Calculated properties

## gaseous Si2F6, name: hexafluorodisilane
binary-encounter-Bethe (BEB) theory on G0W0 levels//ωB97X-D3(BJ) results
remark: not checked against measurements
total electron-impact ionization cross section Q_ion(15 eV): 0.0849 Å²
total electron-impact ionization cross section Q_ion(20 eV): 1.12 Å²
total electron-impact ionization cross section Q_ion(30 eV): 4.56 Å²
total electron-impact ionization cross section Q_ion(50 eV): 8.39 Å²
total electron-impact ionization cross section Q_ion(70 eV): 10.1 Å²
total electron-impact ionization cross section Q_ion(100 eV): 10.9 Å²

## gaseous Al(O2CH)3, name: tris(formato)aluminium
binary-encounter-Bethe (BEB) theory on G0W0 levels//ωB97X-D3(BJ) results
remark: not checked against measurements
total electron-impact ionization cross section Q_ion(15 eV): 1.01 Å²
total electron-impact ionization cross section Q_ion(20 eV): 3.85 Å²
total electron-impact ionization cross section Q_ion(30 eV): 9.12 Å²
total electron-impact ionization cross section Q_ion(50 eV): 14.5 Å²
total electron-impact ionization cross section Q_ion(70 eV): 16.3 Å²
total electron-impact ionization cross section Q_ion(100 eV): 16.8 Å²

## gaseous Si(CF3)4, name: tetrakis(trifluoromethyl)silane
binary-encounter-Bethe (BEB) theory on G0W0 levels//ωB97X-D3(BJ) results
remark: not checked against measurements
total electron-impact ionization cross section Q_ion(15 eV): 0.193 Å²
total electron-impact ionization cross section Q_ion(20 eV): 2.15 Å²
total electron-impact ionization cross section Q_ion(30 eV): 8.48 Å²
total electron-impact ionization cross section Q_ion(50 eV): 16.1 Å²
total electron-impact ionization cross section Q_ion(70 eV): 19.6 Å²
total electron-impact ionization cross section Q_ion(100 eV): 21.3 Å²

## gaseous AsO2(OH), name: hydroxodioxoarsenic
binary-encounter-Bethe (BEB) theory on G0W0 levels//ωB97X-D3(BJ) results
remark: not checked against measurements
total electron-impact ionization cross section Q_ion(15 eV): 0.501 Å²
total electron-impact ionization cross section Q_ion(20 eV): 2.02 Å²
total electron-impact ionization cross section Q_ion(30 eV): 4.48 Å²
total electron-impact ionization cross section Q_ion(50 eV): 6.92 Å²
total electron-impact ionization cross section Q_ion(70 eV): 7.73 Å²
total electron-impact ionization cross section Q_ion(100 eV): 7.89 Å²

## gaseous YF3, name: yttrium trifluoride
binary-encounter-Bethe (BEB) theory on G0W0 levels//ωB97X-D3(BJ) results
remark: not checked against measurements
total electron-impact ionization cross section Q_ion(15 eV): 0.216 Å²
total electron-impact ionization cross section Q_ion(20 eV): 1.66 Å²
total electron-impact ionization cross section Q_ion(30 eV): 3.79 Å²
total electron-impact ionization cross section Q_ion(50 eV): 6.15 Å²
total electron-impact ionization cross section Q_ion(70 eV): 7.19 Å²
total electron-impact ionization cross section Q_ion(100 eV): 7.64 Å²

## gaseous GeF4(NCMe), name: (acetonitrile)tetrafluorogermanium
binary-encounter-Bethe (BEB) theory on G0W0 levels//ωB97X-D3(BJ) results
remark: not checked against measurements
total electron-impact ionization cross section Q_ion(15 eV): 0.143 Å²
total electron-impact ionization cross section Q_ion(20 eV): 2.21 Å²
total electron-impact ionization cross section Q_ion(30 eV): 6.46 Å²
total electron-impact ionization cross section Q_ion(50 eV): 10.9 Å²
total electron-impact ionization cross section Q_ion(70 eV): 12.6 Å²
total electron-impact ionization cross section Q_ion(100 eV): 13.1 Å²

## gaseous CH2FCH2F, name: 1,2-difluoroethane
binary-encounter-Bethe (BEB) theory on G0W0 levels//ωB97X-D3(BJ) results
remark: not checked against measurements
total electron-impact ionization cross section Q_ion(15 eV): 0.225 Å²
total electron-impact ionization cross section Q_ion(20 eV): 1.30 Å²
total electron-impact ionization cross section Q_ion(30 eV): 3.64 Å²
total electron-impact ionization cross section Q_ion(50 eV): 6.09 Å²
total electron-impact ionization cross section Q_ion(70 eV): 7.00 Å²
total electron-impact ionization cross section Q_ion(100 eV): 7.30 Å²